r2SCAN ΔSCF predicts that a Zn atom (neighbours O at 1.93, 2.03 and 2.06 Å; H at 1.72 Å; nearest metal Ga at 2.78 Å; 1.72 Å from the defect) at an O vacancy holding one H (charge -1; as H on metal; the missing O was bonded to 2 In and 2 Zn; nearest metals Zn at 1.9 Å, In at 2.0 Å, In at 2.5 Å, Zn at 2.8 Å and In at 3.5 Å) in amorphous InGaZnO4 (cooled at 270 K/ps) (remark: not checked against measurements; a learned potential made the glass; metals trap two of the electrons, and in HSE06 such forms are almost never as stable as charge +1; includes a lasting rearrangement of the glass; without the cell's charged background, about 0.2 eV higher per unit of positive charge) has a Zn 2p binding energy relative to the average for zinc in the defect-free film of 0.67 eV.